crystal & system & theory & remark & result \\
\hline
Si–O bond cleavage in Si(OH)$_{3}$-OSn(OH)$_{3}$ (tin silicate cluster model) by H$_{3}$PO$_{4}$ in aqueous solution & 3 further explicit waters, etchant at 1 mol/L, associative path & ωB97M-V/C-PCM//B3LYP-D4 & this method missed its lab check; includes the metal's uptake of water; the metal may hold too few waters; forms with a further bridge, which can be much lower, were left out & relative Gibbs energy of intermediate 4 (adduct, 25 °C, separated reactants taken as zero) 9.8 kJ/mol; G(product complex) − G(separated reactants) at 25 °C -37.3 kJ/mol \\
aqueous etching reaction in which HF acts with ethanoic acid to split the Si–N bond of Si(NH$_{2}$)$_{3}$-N(SiH$_{3}$)$_{2}$ (a model cluster for Si3N4) & 3 further explicit waters, etchant at 1 mol/L, its parts already together, associative path & LC-ωPBE-D3(BJ)/SMD//B3LYP-D4 & this method missed its lab check & relative Gibbs energy of intermediate 4 (adduct, 25 °C, separated reactants taken as zero) -64.0 kJ/mol; relative Gibbs energy of TS5 (H transfer, 25 °C, separated reactants = 0) -48.8 kJ/mol; ΔG of the fifth intermediate (adduct) vs. separated reactants at 25 °C -59.2 kJ/mol; TS6 Gibbs energy vs. free reactants (Si-N bond rupture, 25 °C) -34.6 kJ/mol; G(product complex) − G(separated reactants) at 25 °C -113.8 kJ/mol \\
water attack facilitated by HF(aq) on the SiN_x model cluster Si(NH$_{2}$)$_{3}$-NH$_{2}$ with rupture of the Si–N bond & 3 further explicit waters, etchant at 1 mol/L, associative path & r²SCAN-D4/SMD//B3LYP-D4 & this method missed its lab check & relative Gibbs energy of intermediate 4 (adduct, 25 °C, separated reactants taken as zero) -22.4 kJ/mol; ΔG(TS3, 2 H transfers) vs. separated reactants at 25 °C -20.8 kJ/mol; ΔG of the fifth intermediate (adduct) vs. separated reactants at 25 °C -78.9 kJ/mol; Gibbs free energy of the fourth transition state (Si-N bond cleavage) relative to the separated reactants at 25 °C -38.5 kJ/mol; G(product complex) − G(separated reactants) at 25 °C -122.0 kJ/mol \\
the aqueous oxidation of the Si-H bond of SiHF2-H by HO2⁻ & 3 further explicit waters, etchant at 1 mol/L, multistep oxidation & ωB97M-V/C-PCM//B3LYP-D4 & this method missed its lab check & relative Gibbs energy of intermediate 4 (adduct, 25 °C, separated reactants taken as zero) -57.9 kJ/mol; G(product complex) − G(separated reactants) at 25 °C -510.8 kJ/mol \\
the aqueous cleavage of the Si-N bond of Si(NH2)2F-NHSiH3 (a cluster model of silicon nitride) by HF2⁻ & 1 further explicit water, etchant at 1 mol/L, associative path & ωB97M-V/C-PCM//B3LYP-D4 & this method missed its lab check; with so few waters the separated reactants lie too high, so the etchant seems too reactive & relative Gibbs energy of intermediate 4 (adduct, 25 °C, separated reactants taken as zero) 33.9 kJ/mol; relative Gibbs energy of TS5 (H transfer, 25 °C, separated reactants = 0) 34.3 kJ/mol; ΔG of the fifth intermediate (adduct) vs. separated reactants at 25 °C 26.2 kJ/mol; G(product complex) − G(separated reactants) at 25 °C -32.5 kJ/mol \\
the aqueous cleavage of the Si-N bond of SiH(NH2)2-NHSiH3 (a cluster model of hydrogen-rich nitride or polysilazane) by HF & 3 further explicit waters, etchant at 1 mol/L, associative path & r²SCAN-D4/SMD//B3LYP-D4 & this method missed its lab check & relative Gibbs energy of intermediate 4 (adduct, 25 °C, separated reactants taken as zero) -35.9 kJ/mol; Gibbs energy of the fifth transition state relative to the separated reactants (Si-N breaks and H transfer, 25 °C) -26.4 kJ/mol; G(product complex) − G(separated reactants) at 25 °C -99.0 kJ/mol \\
the aqueous cleavage of the Si-N bond of Si(NH2)2F-NHSiH3 (a cluster model of silicon nitride) by H2SO4 & 3 further explicit waters, etchant at 1 mol/L, its parts already together, associative path & ωB97M-V/C-PCM//B3LYP-D4 & this method missed its lab check & relative Gibbs energy of intermediate 4 (adduct, 25 °C, separated reactants taken as zero) -71.2 kJ/mol; ΔG of the fifth intermediate (adduct) vs. separated reactants at 25 °C -94.3 kJ/mol; Gibbs energy of the sixth transition state relative to the separated reactants (3 H transfers, 25 °C) -47.0 kJ/mol; free energy of the sixth intermediate, an adduct, with respect to the isolated reactants at 25 °C -127.9 kJ/mol; Gibbs energy of the seventh transition state relative to the separated reactants (Si-N breaks, 25 °C) -92.2 kJ/mol; G(product complex) − G(separated reactants) at 25 °C -113.9 kJ/mol \\
the aqueous cleavage of the Si-N bond of Si(NH2)3-NHSiH3 (a cluster model of silicon nitride) by OH⁻ with N(CH3)4⁺ & 3 further explicit waters, etchant at 1 mol/L, its parts already together, associative path & ωB97M-V/C-PCM//B3LYP-D4 & this method missed its lab check & relative Gibbs energy of intermediate 4 (adduct, 25 °C, separated reactants taken as zero) 70.6 kJ/mol; G$_{rel}$ of the 5th TS (Si-N bond scission, T = 25 °C, referenced to separated reactants) 78.6 kJ/mol; G(product complex) − G(separated reactants) at 25 °C -22.8 kJ/mol \\
the aqueous cleavage of the Y-O bond of Y(OH)2(H2O)-OY(OH)2(H2O) (a cluster model of Y2O3) by H3PO4 & 3 further explicit waters, etchant at 1 mol/L, a path on which the metal first binds the new group & ωB97M-V/SMD//B3LYP-D4 & this method missed its lab check; includes the metal's uptake of water; the metal may hold too few waters; forms with a further bridge, which can be much lower, were left out & Gibbs energy of the fourth intermediate relative to the separated reactants (with the bond whole and a new group other than water on the metal, 25 °C) -160.8 kJ/mol; G$_{rel}$ of the 5th TS (Y-O bond scission, T = 25 °C, referenced to separated reactants) -107.8 kJ/mol; G(product complex) − G(separated reactants) at 25 °C -114.5 kJ/mol \\
aqueous reaction of water with Si(NH$_{2}$)$_{2}$F-NHSiH$_{3}$ (a model cluster for silicon nitride) that breaks the Si–N bond with the help of H$_{2}$PO$_{4}$⁻ & 3 further explicit waters, etchant at 1 mol/L, associative path & ωB97M-V/C-PCM//B3LYP-D4 & this method missed its lab check & relative Gibbs energy of intermediate 4 (adduct, 25 °C, separated reactants taken as zero) -16.6 kJ/mol; Gibbs energy of the fifth transition state relative to the separated reactants (Si-O forms, 25 °C) 3.6 kJ/mol; ΔG of the fifth intermediate (adduct) vs. separated reactants at 25 °C -3.6 kJ/mol; free energy of the sixth intermediate, an adduct, with respect to the isolated reactants at 25 °C -37.6 kJ/mol; Gibbs energy of the seventh transition state relative to the separated reactants (H transfer, 25 °C) -16.9 kJ/mol; free energy of the seventh intermediate, an adduct, with respect to the isolated reactants at 25 °C -25.3 kJ/mol \\
cleavage of the Ge–O bond by HF in water for the Ge(OH)$_{2}$F-OSiH$_{3}$ cluster model of oxidized SiGe & 3 further explicit waters, etchant at 1 mol/L, associative path & LC-ωPBE-D3(BJ)/SMD//B3LYP-D4 & this method missed its lab check & relative Gibbs energy of intermediate 4 (adduct, 25 °C, separated reactants taken as zero) 32.4 kJ/mol; G$_{rel}$ of the 5th TS (Ge-O bond scission, T = 25 °C, referenced to separated reactants) 35.6 kJ/mol; G(product complex) − G(separated reactants) at 25 °C 16.4 kJ/mol \\
water attack facilitated by HF(aq) on the SiN_x model cluster SiF$_{3}$-N(SiH$_{3}$)$_{2}$ with rupture of the Si–N bond & 3 further explicit waters, etchant at 1 mol/L, associative path & ωB97M-V/SMD//B3LYP-D4 & this method missed its lab check & relative Gibbs energy of intermediate 4 (adduct, 25 °C, separated reactants taken as zero) -18.1 kJ/mol; Gibbs energy of the fifth transition state relative to the separated reactants (Si-F breaks and 2 H transfers, 25 °C) 38.9 kJ/mol; ΔG of the fifth intermediate (adduct) vs. separated reactants at 25 °C 16.8 kJ/mol; TS6 Gibbs energy vs. free reactants (Si-N bond rupture, 25 °C) 20.3 kJ/mol; G(product complex) − G(separated reactants) at 25 °C -9.4 kJ/mol \\
the aqueous cleavage of the Si-N bond of Si(NH2)3-NHSi(OH)3 (a cluster model of silicon nitride) by OH⁻ & 3 further explicit waters, etchant at 1 mol/L, associative path & ωB97M-V/SMD//B3LYP-D4 & this method missed its lab check & relative Gibbs energy of intermediate 4 (adduct, 25 °C, separated reactants taken as zero) 3.4 kJ/mol; G$_{rel}$ of the 5th TS (Si-N bond scission, T = 25 °C, referenced to separated reactants) 4.8 kJ/mol; G(product complex) − G(separated reactants) at 25 °C -59.5 kJ/mol \\
rupture of the Si–O bond of SiF$_{3}$-OSiH$_{3}$ (a molecular model of SiO$_{2}$) by F⁻-assisted water attack in aqueous medium & 3 further explicit waters, etchant at 1 mol/L, associative path & PBE0-D3(BJ)/SMD//B3LYP-D4 & this method missed its lab check & relative Gibbs energy of intermediate 4 (adduct, 25 °C, separated reactants taken as zero) -14.2 kJ/mol; ΔG of the fifth intermediate (adduct) vs. separated reactants at 25 °C 21.9 kJ/mol; TS6 Gibbs energy vs. free reactants (Si-O bond rupture, 25 °C) 24.8 kJ/mol; G(product complex) − G(separated reactants) at 25 °C -8.8 kJ/mol \\
water attack facilitated by H$_{3}$PO$_{4}$(aq) on the SiN_x model cluster SiF$_{3}$-NHSiH$_{3}$ with rupture of the Si–N bond & 3 further explicit waters, etchant at 1 mol/L, associative path & ωB97M-V/C-PCM//B3LYP-D4 & this method missed its lab check & relative Gibbs energy of intermediate 4 (adduct, 25 °C, separated reactants taken as zero) -31.7 kJ/mol; G$_{rel}$ of the 5th TS (Si-O bond scission, T = 25 °C, referenced to separated reactants) 9.3 kJ/mol; ΔG of the fifth intermediate (adduct) vs. separated reactants at 25 °C 0.7 kJ/mol; G(product complex) − G(separated reactants) at 25 °C -12.4 kJ/mol \\
aqueous hydrolysis of the silicon–nitrogen bond by H2O in silicon nitride modeled as the Si(NH$_{2}$)$_{2}$F-NHSiH$_{3}$ cluster & 2 further explicit waters, in pure water, associative path & ωB97M-V/SMD//B3LYP-D4 & this method missed its lab check & relative Gibbs energy of intermediate 4 (adduct, 25 °C, separated reactants taken as zero) 11.3 kJ/mol; G$_{rel}$ of the 5th TS (Si-N bond scission, T = 25 °C, referenced to separated reactants) 30.6 kJ/mol; G(product complex) − G(separated reactants) at 25 °C -64.8 kJ/mol \\